{"formula": "YAl3N4", "sg": "Cm", "case": "interstitial O, an ordered alloy", "xc": "DD-RSH-CAM", "minimum O–Al interatomic distance in charge state +2 [Å]": 1.73}